RuMoV$_{2}$ [Fm-3m, #225] by WC (remark: doubtful) => mean Fermi velocity 3.035 10⁵ m/s
Ta2W5 [R-3m] by WC (remark: doubtful: it includes the strain energy of another functional's geometry) => formation energy -0.09 eV/atom